First-principles data

With DFT (r2SCAN), we obtain for monoclinic (P21/c) HfO2 with Er on 6.25% of the cation sites and compensating vacancies on 1.56% of the O sites (stress-free, one quasi-random Hf30Er2O63 cell) an ε_r^S (static, mean) of 17.3, a lowest eigenvalue of the clamped static dielectric tensor of 14.7, an intermediate principal component of the static permittivity tensor (clamped) of 17.8 and a largest eigenvalue of the static dielectric tensor at fixed strain of 19.4.

Calculations on the product complex in the MoCl₄ + CH₃Cl abstraction channel of the gas-phase MoCl₅ + CH₃ reaction (triplet multiplicity) with ωB97X-D3(BJ) yield an entropy relative to the separated reactants at 298 K and 1 bar of -133.8 J/(mol K), a sum of Hirshfeld charges on the atoms of the first reactant of -0.14 e and a net spin population (α − β) on the first reactant moiety of 2.00.

With rev-vdW-DF2//r2SCAN+rVV10, we obtain for C₂H₄ on β-Si₃N₄(0001) with surface coverages of 6.0 OH/nm² and 6.0 NH/nm² (non-dissociative adsorption, θ = 0.67 nm⁻²) (remark: not checked against measurements; the surface is metastable, as it has a lower form) a binding energy to the surface (negative if bound) of -0.23 eV.

Calculations on Rh(hfac)(CO)2 adsorbed on Rh(211) (hfac: hexafluoroacetylacetonate) with rev-vdW-DF2 yield a Rh–O bond distance in the adsorbate of 2.23 Å and a longest C-F bond length in the adsorbate of 1.36 Å.